Cd3Al2GaAs3Se3 [Cm] / LDA (remark: doubtful: it includes the strain energy of another functional's geometry) / ΔH_mix relative to CdAlAsSe (R3m) and CdGaAsSe (R3m): 0.999 meV/atom